Calculations on Ti2CoAl2 [#107] with HSE06 yield a density of electronic states g(E) within roughly 0.4 eV on either side of the Fermi level of 0.461 states/eV per atom. With PBEsol, we obtain for La2Rh2B2CN [#99] (1 + 1 superlattice) a density of electronic states g(E) within roughly 0.4 eV on either side of the Fermi level of 0.359 states/eV per atom. Calculations on YLa3O [Pm-3m] with PBEsol yield a density of electronic states g(E) within roughly 0.4 eV on either side of the Fermi level of 0.977 states/eV per atom. Calculations on BaSrMg2Co2Ga4 [#123] (1 + 1 superlattice) with PBEsol yield a density of electronic states g(E) within roughly 0.4 eV on either side of the Fermi level of 0.559 states/eV per atom, a G_VRH of 38.99 GPa, an aggregate Young's modulus Y (VRH) of 97.46 GPa, an elastic tensor component C11 of 179.2 GPa, an elastic tensor component C12 of 16.76 GPa and an elastic tensor component C13 of 11.29 GPa. With HSE06, we obtain for Ta2Te2Se3S3 [#6] (1 + 1 superlattice) a density of electronic states g(E) within roughly 0.4 eV on either side of the Fermi level of 0.223 states/eV per atom. Calculations on ordered GaP0.5Sb0.5 [#12] with PBEsol yield a density of electronic states g(E) within roughly 0.4 eV on either side of the Fermi level of 0.408 states/eV per atom. Calculations on W with r²SCAN yield a density of electronic states g(E) within roughly 0.4 eV on either side of the Fermi level of 0.431 states/eV per atom, a G_VRH of 160.7 GPa, an aggregate Young's modulus Y (VRH) of 412.8 GPa, an elastic tensor component C11 of 553.1 GPa, an elastic tensor component C12 of 203.2 GPa and an elastic tensor component C44 of 151.8 GPa. Experimentally, it has a shear modulus of 150 GPa (soft), a Young's modulus of 406 GPa (bcc, 298 K), a C11 of 533 GPa (bcc), a C12 of 205 GPa (single crystal, 293 K) and a C44 of 151.4 GPa (bcc, single crystal, 298 K). Calculations on Ir3Rh3Sn2 [#166] (1 + 1 superlattice) with LDA yield a density of electronic states g(E) within roughly 0.4 eV on either side of the Fermi level of 1.082 states/eV per atom. With MS-PBEl, we obtain for VRu2Zn [#123] a density of electronic states g(E) within roughly 0.4 eV on either side of the Fermi level of 0.668 states/eV per atom. With optPBE-vdW, we obtain for ScInTe2 [#187] (2 + 2 superlattice) a density of electronic states g(E) within roughly 0.4 eV on either side of the Fermi level of 0.350 states/eV per atom. Calculations on ScNbC2 [#194] with optPBE-vdW yield a density of electronic states g(E) within roughly 0.4 eV on either side of the Fermi level of 0.277 states/eV per atom. Calculations on B2 PdAl [#221] with rev-vdW-DF2 yield a density of electronic states g(E) within roughly 0.4 eV on either side of the Fermi level of 0.319 states/eV per atom.